DFT results

Crystal, Symmetry, System, Functional, Remark, ⁸⁹Y HFC principal value (smallest in magnitude) [MHz], ⁸⁹Y hyperfine A-tensor eigenvalue of second-largest magnitude [MHz], ⁸⁹Y principal hyperfine coupling constant (largest in magnitude) [MHz]
cubic Y₂O₃, -, "iron at the yttrium position, charge +2, spin 3/2, on the Y site with 6 O at a mean 2.28 Å, about S6 symmetry, nucleus: Y with 6 O at 2.21 to 2.42 Å, 3.47 Å from the atom with the most spin, mean of 6 alike", HSE06, hardly checked against measurements for such a metal; the isotropic part lacks core polarization, -1.91, -2.06, -3.01
HfO₂, Pca2₁, "yttrium-tantalum pair (Y_Hf–Ta_Hf), charge -1, spin 1/2, about C1 symmetry, nucleus: Y with 7 O at 2.19 to 2.35 Å, part of the defect, 3.7 Å from the atom with the most spin", HSE06, hardly checked against measurements for such a metal; the electron may be partly the host's own; the isotropic part lacks core polarization, -0.06, -0.11, -0.36